With PBE0+SOC, we obtain for CaTiO3 (space group R-3) (on the lattice of CaZrO3) a calculated band gap of 5.81 eV. In the lab, CaTiO3 (Pnma) shows a band gap of 3.4 eV (n-type). With DFT-HSE06, we obtain for Tl2MnCl5Br (space group I4mm) (on the lattice of Cs2MnCl5Br) a calculated band gap of 1.81 eV.